Crystal & Symmetry & System & Functional & Remark & Result \\
\hline
Cd$_2$SSe & No. 115 & neutral sulfur-on-selenium antisite (S$_{\mathrm{Se}}$), supercell size: 32 atoms & BEEF-vdW & - & calculated maximum bandgap in the neighbourhood of the Fermi energy 0.848 eV; calculated gap between the highest occupied and lowest unoccupied levels 0.848 eV \\
LaPt & - & (110) film, approx. thickness 13 Å, Sc instead of the outermost La & PBEsol+SOC & - & vacuum work function 4.07 eV \\
In$_8$As$_7$Sb & No. 146 & arsenic-site selenium (Se$_{\mathrm{As}}$) (site 2 of 3), 1/14 substitution & DFT (LDA) & doubtful: it includes the strain energy of another functional's geometry & substitutional energy -0.23 eV \\
Sn2Cr3Se8 & C2/m & neutral Sn vacancy, 26-atom cell & r²SCAN+rVV10 & - & electronic density of states near the Fermi level (within about 0.4 eV) 0.273 states/eV per atom; near-E$_F$ spin polarization 40.54 %; total spin magnetic moment of the cell 15.31 μ_B; largest atomic spin magnetic moment 3.259 μ_B \\